DFT-HSE06 gives defect complex of Fe_Ga and H near the interface of amorphous SiO₂ on amorphous InGaZnO₄ (depth in a-InGaZnO₄ = 2.6 Å, relative to interface 1) (remark: one site in one model; includes a wider rearrangement of the stack; not checked against measurements) an E_b (positive if bound) vs. interstitial H 6.0 Å into amorphous InGaZnO₄, E_F at the valence band maximum of amorphous InGaZnO₄ of 0.11 eV.